DFT results

* LaNb3O8 (Pmma): r²SCAN net magnetization 0.00 μ_B/atom
* AlNbO3 (P-1): r²SCAN net magnetization 0.00 μ_B/atom
* GeAsSe (Pnna): HSE06+D3 net magnetization 0.00 μ_B/atom
* BaPd3Au2 (P6/mmm): r²SCAN net magnetization 0.00 μ_B/atom